formula & symmetry & case & method & remark & result \\
\hline
W(CO)6 on Mo(110) precovered with 0.5 ML O in threefold hollow sites, (2×1) cell & - & coverage 0.89 × 10¹⁴ cm⁻², molecular state & r2SCAN+rVV10 & at best metastable, as a reacted form is lower in r2SCAN+rVV10 & Bader charge on the adsorbate (net, positive for electron loss) -1.07 e; ΔWF on adsorption 0.00 eV \\
IGZO & P2/m & Al-Sn pair (Al_Ga–Sn_In), row-ordered Ga/Zn, charge state +1, at the In site coordinated by 6 O (2.17–2.23 Å) & r²SCAN & such values missed their lab check & initial-state shift in O 1s core-electron binding energy (ΔCEBE) from its perfect-crystal value, for a single atom 3.8 Å from the defect center 0.60 eV \\
Cu(111) carrying one adatom & - & reaction Cu* + HCl(g) + PF3(g) → CuCl(PF3)(g) + 0.5 H2(g) at the added Cu atom (originally bonded to 3 Cu), in-plane supercell area: 1.37 nm2 & r2SCAN+rVV10 & not checked against measurements & energy of the overall reaction per atom removed -0.57 eV \\
zinc-blende gallium(III) phosphide & F-43m & P-site vacancy (V_P), charge -2, spin 1/2, about C2 symmetry, nucleus: Ga with 3 P at 2.39 to 2.58 Å and 1 Ga at 2.73 Å, 3.25 Å from the atom with the most spin, mean of 2 alike & PBEsol on HSE06 geometries & this charge is never the stable one; rough, as it's sensitive to the k-mesh; the isotropic part lacks core polarization & ⁶⁹Ga isotropic hyperfine coupling 318 MHz; axial hyperfine coupling constant b of ⁶⁹Ga (with A∥ = a + 2b) 8.06 MHz \\
the reactant complex of the gas-phase ligand exchange Si(OCH3)4 + BH3 → SiH(OCH3)3 + BH2OCH3 & - & singlet & ωB97X-D3(BJ) & - & silicon–oxygen distance for the bond that the reaction cleaves 1.68 angstrom; Mayer bond index of the Si-O bond that the reaction cleaves 0.93; boron–hydrogen distance for the bond that the reaction cleaves 1.21 angstrom; Mayer bond index of the B-H bond that the reaction cleaves 0.94; Si–H separation for the bond created by the reaction 2.68 angstrom; Mayer bond order (MBO) of the Si–H bond created during the reaction 0.03 \\
amorphous SiO2 bearing 4.1 silicon-bound CH3 groups per square nanometer & - & C atom (in a molecule with no bond to the surface; bonded to 2 O and C) of intact adsorbed CF3COOH, coverage = 0.69/nm2 & HSE06 ΔSCF on r2SCAN+rVV10 geometries & not checked against measurements; one small patch, and a learned potential made the glass; less sure, as electrons probably drifted into a level that the hole pulls down & C 1s core-electron binding energy shift (ΔCEBE) relative to C bound to 2 O and C in an isolated CF3COOH molecule -1.62 eV \\
bare (0001) face of ruthenium & - & reaction RuO4 → RuO3* + O* at a full inhibitor layer of CF3COOH (bound by CF3COOH → C2O2F3* + ½ H2; 6.3 per nm²), less one molecule per cell,, 1.57 nm² periodic slab model & rev-vdW-DF2//r2SCAN+rVV10 & not checked against measurements; the inhibitors move aside, over an unknown barrier; the top may be a constrained point on the way into the layer & ΔE_TS (vs. separated reactants) 0.88 eV; change in transition-state energy due to the inhibitor (inhibited − uninhibited, most favorable site on each) 5.42 eV \\
model of the native oxide film on cobalt, wurtzite CoO(0001) with bridging OH at a surface density of 5.7 nm⁻² & - & reaction HfCl4 → HfCl3* + Cl* at a full inhibitor layer of acetylacetone (enol) (bound by Hacac + OH* → C5H7O2* + H2O; 2.8 per nm²), 1.40 nm² periodic slab model & optB88-vdW//r2SCAN+rVV10 & not checked against measurements; other bonds change too; this method nearly closes the oxide's gap & reaction energy from the separated reactants to the adsorbed products -2.50 eV \\
gas-phase reaction cyclo[C(C(CH2)(CH3))CHCHC(CH3)CHCH] → cyclo[C(C(CH2)2)CHCHC(CH3)CHCH] + H & - & - & RPBE//PBE0-D3(BJ) & - & enthalpy of reaction at 298 K 339.7 kJ mol⁻¹ \\
the gas-phase dissociative ionization e⁻ + Ni(OH)2 → Ni(OH)⁺ + OH + 2 e⁻ & - & - & B2GP-PLYP-D3(BJ)//ωB97X-D3(BJ) & not checked against measurements & thermodynamic energy threshold E_thr at 0 K 12.49 eV \\
the reaction Ta((CH3)3CNH)(NH)* → Ta(NH)* + (CH3)3CNH* on N-terminated ε-TaN(10-11) & - & - & harmonic transition-state theory on rev-vdW-DF2 & this method missed its lab check on barriers & log₁₀ of the forward rate constant k_f (s⁻¹) at 200 °C 4.8; log₁₀ of the forward rate constant k_f (s⁻¹) at 300 °C 6.2; log₁₀ of the forward rate constant k_f (s⁻¹) at 400 °C 7.2; common logarithm of the rate constant of the back reaction in s⁻¹ per site, at 300 °C and unit coverages 6.5 \\
ZrSi & Cmcm & interstitial Zr, in an open site, not as a dumbbell, lowest such form found & PBEsol + dilute-defect thermodynamics & not checked against measurements & E_f^eff (300 °C, stoichiometric) 8.92 eV; effective formation energy at 300 °C with 0.2 at.% excess Si 10.41 eV; effective formation energy at 300 °C with 0.2 at.% excess Zr 6.48 eV \\